W2Mn3Co (space group R-3m, No. 166) / r2SCAN / 400–700 nm absorption cross section per volume of a sphere in water in the small-particle limit 9.0 μm²/μm³ / 700–1350 nm absorption cross section per volume of a sphere in water in the small-particle limit 3.2 μm²/μm³
YMg2 (space group Pnma, No. 62) / r2SCAN / 400–700 nm absorption cross section per volume of a sphere in water in the small-particle limit 20 μm²/μm³ / 700–1350 nm absorption cross section per volume of a sphere in water in the small-particle limit 5.9 μm²/μm³
LaAuGa5 (space group P4/mmm, No. 123) / r2SCAN / 400–700 nm absorption cross section per volume of a sphere in water in the small-particle limit 13 μm²/μm³ / 700–1350 nm absorption cross section per volume of a sphere in water in the small-particle limit 3.7 μm²/μm³
SrMnGa2Ge (space group P4/mmm) / r2SCAN / 400–700 nm absorption cross section per volume of a sphere in water in the small-particle limit 13 μm²/μm³ / 700–1350 nm absorption cross section per volume of a sphere in water in the small-particle limit 4.8 μm²/μm³